Computed values

CoRh3SbSc3Te3Zr (Cm, #8), gap: HSE06, wavelength: 450, period: 100, width: 30, height: 150; Meep, on r2SCAN with the gap of HSE06; wire grid polarizer contrast ratio at 450 nm: 30.2 dB; TM transmittance of the wire-grid polarizer at 450 nm: 72 %